Computed values

PBEsol predicts that a sheet of Mg3Br4Cl2 has an electron affinity (EA) of 2.4 eV.
PET-MAD-S 1.6 (machine-learned potential) gives Ir$_{3}$Rh intermetallic in I4/mmm, #139 an E$_{f}$ of 0.0 eV/atom.
MACE-MPA-0 (machine-learned potential) predicts that HfZrPdPtSi2 in Pmc21 has an atomic volume of 16 Å3/atom.
vdW-DF-cx gives In2AlGaP3As in Cm a calculated electronic band gap of 0.9 eV.
PBEsol gives Bi substituting for Zn (next to 4 S) in Zn5S3Se2 in I-4m2 (1 in 25) (remark: doubtful) a substitution energy E$_{sub}$ of 3.1 eV.
PBE gives a neutral native Co interstitial in fluorite-type cobalt disilicide (periodic cell with 24 atoms) a DOS within ~0.4 eV of E$_{F}$ of 0.355 states/eV per atom.
PW91 predicts that RuOs intermetallic in C2/m, #12 has a calculated electronic band gap of 0.0 eV.
PBE predicts that Ag substituting for Cu in Al$_{2}$Cu intermetallic in P$\bar{3}$m1, #164 (+2% biaxial strain in the (0001) plane (cubic {111}), 1 in 9 substituted) (remark: doubtful: it includes the strain energy of another functional's geometry) has a substitution energy E$_{sub}$ of 0.3 eV.
r²SCAN predicts that Bi substituting for Hf in HfZrN$_{2}$ (hafnium zirconium nitride) in P$\bar{3}$m1, #164 (1/8 substitution) has a DOS within ~0.4 eV of E$_{F}$ of 0.243 states/eV per atom.
PBE predicts that Zn substituting for Pt (site 1 of 3) in Co$_{3}$Pt$_{2}$Al intermetallic in P2/m, #10 (Zn doping level: 25%) has a DOS within ~0.4 eV of E$_{F}$ of 1.140 states/eV per atom, a degree of spin polarisation around E$_{F}$ of -64.89 %, a total spin magnetic moment of the cell of 9.121 Bohr magnetons and a maximum spin magnetic moment on a single atom of 1.497 Bohr magnetons.
PET-OMat-S (machine-learned potential) gives the (10-10) surface of SnGe in P63/mmc (17.8 Å film) a surface energy per unit area of 0.4 J m-2.
PBE0@PBE gives an isolated sheet of ZrSSe in P$\bar{3}$m1, #164 (N = 2 layers) a calculated electronic band gap of 2.2 eV. When ZrSSe (P-3m1) is measured, the band gap is 1.46 eV (single crystal, n-type, approximate).
PET-OMat-S+D3(BJ) (machine-learned potential) predicts that WMoSSe3 in Pmn21 has an E$_{f}$ of -0.7 eV/atom.
MACE-MPA-0 (machine-learned potential) gives a (1 0 0) slab of FeCoNi intermetallic in I4mm, #107 (3.7 Å slab) a surface energy per unit area of 2.4 J m-2.
PET-OMat-S (machine-learned potential) predicts that Ti$_{2}$CrN$_{3}$ (titanium chromium nitride) in Immm, #71 has a min. optical phonon freq. at Γ (imag. as negative) of 74.39 cm-1.
HSE06@PBE gives the (110) surface of HfZrO4 in I41/a (7.1 Å film) a calculated electronic band gap of 5.6 eV.
PBE predicts that CuPt intermetallic in P4/mmm, #123 has an atomic volume of 14 Å3/atom.
PET-OMat-S (machine-learned potential) predicts that Fe$_{2}$Co$_{2}$Ni intermetallic in C2/m, #12 (remark: without LO-TO splitting) has a highest optical phonon frequency at Γ of 281 cm-1.
PBE predicts that Ba2NbTiO6 in P4/mmm has a unit-cell parameter a of 4.084 angstrom and a c of 8.172 angstrom.
PBE+D3(BJ) gives a sheet of CuClBr in Cm (5 layers) a DOS within ~0.2 eV of E$_{F}$ of 0.761 states/eV per atom.
PET-MAD-S 1.6 (machine-learned potential) predicts that WMoGe$_{2}$Si$_{2}$ in C2/m, #12 has an E$_{f}$ of -0.2 eV/atom.
PBEsol gives Cd substituting for Mg in Mg$_{2}$WB$_{6}$ (magnesium tungsten boride) in P6/mmm, #191 (1/8 substitution) a substitution energy E$_{sub}$ of 2.2 eV.
PBE predicts that PbCl2-type barium iodide (0 1 0) (5.4 Å slab) has a surface energy per unit area of 0.0 J m-2.
r²SCAN+rVV10 gives Na$_{4}$MoWO$_{8}$ (sodium molybdenum tungsten oxide) in F$\bar{4}$3m, #216 an E$_{f}$ of -2.3 eV/atom.